First-principles data

[RPBE] WC (tungsten carbide) in P-6m2, hexagonal, WC-type, uniaxial strain perpendicular to (10-10), lateral lattice parameters fixed: σ_true at 18% tensile strain = 67.3 GPa, σ_true at 21% tensile strain = 68.5 GPa, σ_true at 24% tensile strain = 67.0 GPa
[DFT (r2SCAN)] TiAl (titanium aluminide) in P4/mmm, tetragonal, L1₀, uniaxial strain perpendicular to (001), in-plane lattice clamped (remark: run without spin, though a magnetic state lies lower at the highest stress; past the first instability in r2SCAN): σ_true at 24% tensile strain = 26.3 GPa, σ_true at 27% tensile strain = 27.5 GPa, σ_true at 30% tensile strain = 28.4 GPa, σ_true at 33% tensile strain = 28.9 GPa, σ_true at 36% tensile strain = 29.0 GPa, σ_true at 39% tensile strain = 28.7 GPa